compound & space group & theory & calculated band gap E_g [eV] \\
\hline
SnSi2Ge3C6 & Cm & HSE06 hybrid DFT & 1.95 \\